HfAuF6 (R-3) by SevenNet-0 (machine-learned potential) (remark: without LO-TO splitting) -> highest phonon wavenumber at q = 0 (without LO–TO splitting) 606 1/cm
HgZnSeTe (P-4m2) by Stillinger-Weber (force field) (remark: without LO-TO splitting) -> highest phonon wavenumber at q = 0 (without LO–TO splitting) 299 1/cm
Sr3Al2Cd4 (C2/m) by r2SCAN (remark: without LO-TO splitting) -> highest phonon wavenumber at q = 0 (without LO–TO splitting) 242 1/cm
Ti2Pt3Ni3 (Pmmm) by EAM (force field) (remark: without LO-TO splitting) -> highest phonon wavenumber at q = 0 (without LO–TO splitting) 291 1/cm